Calculated properties

CoGa2F9 (C2/m); r2SCAN meta-GGA; density 3.80 g/cm3; energy relative to competing phases 40 meV per atom; E_coh per atom 4.14 eV atom⁻¹
Sc2TiN3 (C2/m); r2SCAN meta-GGA; net spin moment 0.0 μB/atom
FeRh2Cd (P4/mmm); r2SCAN meta-GGA; G-modulus 78 GPa; E 205 GPa
YTiSi (P4/nmm); r2SCAN+rVV10; enthalpy of formation -0.8 eV atom⁻¹
Hf2Nb2Rh (I4/mmm); DFT (PBEsol); density 12.04 g/cm3; energy relative to competing phases -21 meV per atom; total DOS at the Fermi energy 0.96 per eV per atom
Th6Mn23-type Lu6Fe23 (Fm-3m); r2SCAN+rVV10; Wulff shape elongation 1; equilibrium morphology flatness 1; Wulff-shape surface energy Σγ_hkl A_hkl/ΣA_hkl 2.164 J/m²; energy of formation for a particle 5 nanometres in size 0.172 eV atom⁻¹; sphericity of the equilibrium crystal shape 0.95
Hf3BeN(130) slab (Cmcm); r2SCAN meta-GGA; E_vac − E_F 3.9 eV
spinel MgGa2O4 (Fd-3m); r2SCAN meta-GGA; density 5.22 g/cm3; energy relative to competing phases 20 meV per atom; E_coh per atom 5.05 eV atom⁻¹; vs experimental value: density = 5.317 g/cm³ (spinel, single crystal, X-ray density)
InAl2N3 (Cmc21), no spin; r2SCAN meta-GGA; density 4.87 g/cm3; E_coh per atom 5.05 eV atom⁻¹
GaAlN2 (P3m1), neutral vacancy on the N sublattice; r2SCAN meta-GGA; total magnetic moment change ΔM upon vacancy formation 1 Bohr magnetons
K2Sc2Bi2S (I4/mmm); r2SCAN+rVV10; V/N 31 Å^3/atom
K3BiTe3 (P213); HSE06+D3; enthalpy of formation -0.9 eV atom⁻¹
BaHf(BO3)2 (R-3c); DD-RSH-CAM with spin-orbit coupling; theoretical lowest direct band-to-band transition energy minus band gap in DD-RSH-CAM 0.00 eV
Cu2HgGeTeSe3 (Cm); r2SCAN+rVV10; V/N 24 Å^3/atom
Ga7AsSe20 (Cm); rev-vdW-DF2; enthalpy of formation -0.3 eV atom⁻¹
Ca15Cu16MgO32 (I4/mmm); r2SCAN+U; enthalpy of formation -2.0 eV atom⁻¹
Pb3Te4 (R-3m); HSE06 hybrid DFT; theoretical energy gap 0.0 eV
La27MgIr17 (P1), (01-1) surface; r2SCAN meta-GGA; surface energy 0.7 J/m²
Ga2Hf5N3 (R-3m); r2SCAN meta-GGA; bulk elastic modulus 186 GPa
rock-salt ScAs (Fm-3m); r2SCAN meta-GGA; Wulff shape elongation 1; equilibrium morphology flatness 1; Wulff-shape surface energy Σγ_hkl A_hkl/ΣA_hkl 0.744 J/m²; energy of formation for a particle 5 nanometres in size -1.451 eV atom⁻¹
Ca2Cu2Ga (Immm); r2SCAN meta-GGA; theoretical energy gap 0.0 eV
BaSi2-type SrGe2; HSE06 hybrid DFT; theoretical energy gap 0.7 eV
NiAlGe (F-43m); r2SCAN+rVV10; V/N 14 Å^3/atom
Hf5Hg3 (I4/mcm); r2SCAN meta-GGA; G-modulus 45 GPa; E 122 GPa
TaMn3Ni12 (Im-3m); r2SCAN meta-GGA; bulk elastic modulus 194 GPa
Tm2PdAs (P21/m); r2SCAN meta-GGA (remark: 4f moments left out); net spin moment 0.0 μB/atom
NiAs-type MgTe (P63/mmc), N atom occupying a Te lattice site; the study of a defect (r2SCAN+rVV10, against HSE06's band edges, with one trapped carrier's self-interaction removed); formation energy of the defect with the Fermi level at mid-gap, under growth conditions that favour it 2.11 eV
Ag24RhP7Te32 (P1); r2SCAN+rVV10; density 6.31 g/cm3; energy relative to competing phases 120 meV per atom; E_coh per atom 2.89 eV atom⁻¹
Ti4GaN2(0001) slab (P63/mmc); r2SCAN meta-GGA; E_vac − E_F 4.8 eV
CaPd2Cu3 (Cmmm); r2SCAN meta-GGA; net spin moment 0.0 μB/atom
Ca7CdTi16O40 (Fmm2); r2SCANh; theoretical energy gap 4.5 eV
CaSn2As2(0001) slab (R-3m); r2SCAN+rVV10; valence band maximum below the vacuum level 3.8 eV